First-principles data

TiTa5(010) slab (P2_1/m, monoclinic), thickness t = 9.2 Å
functional: EAM (force field)
surface energy: 1.86 J/m²

Ba2PtSi (R3m, rhombohedral), neutral vacant Pt site, calculated in a cell of 28 atoms
functional: r2SCAN+SOC
density of states within about 0.4 eV of the Fermi level: 0.751 states/eV per atom